Simulation summary

An ordered monolayer of the thiol C4H10S (R-SH → RS* + ½ H2, R = butyl) on bare Cu(100) (3.94 molecules per nm², 1 per cell) was studied in rev-vdW-DF2 (remark: without the metal adatoms that real thiolates bind), where its number of tail bonds in the gauche conformation equals 0 per cell, its avg. no. of bonds to substrate equals 4 per molecule and its average S–Cu bond length (molecule–surface) equals 2.38 Å.
Within rev-vdW-DF2, an ordered monolayer of the phosphonic acid C18H39O3P (R-PO(OH)2 → RPO3H* + H*, R = octadecyl, H* on a surface anion) on alpha-phase Al2O3 with a clean exposed (0001) plane (surface density 2.56 molecules per nm², 1 in each cell) (remark: protons moved, so the layer isn't quite the equation's product; includes a rearrangement of the surface) is found to have a number of tail bonds in the gauche conformation of 0 per cell, an avg. no. of bonds to substrate of 3 per molecule and an average O–Al bond length (molecule–surface) of 1.82 Å.